1. Na2HCl (C2/m), S substituting for Cl, under +0.5% of biaxial strain in the (10-10) plane ({211} on the underlying cubic axes), 1 in 9: PBE+D3(BJ) (remark: doubtful: it includes the strain energy of another functional's geometry) substitution energy 3.3 eV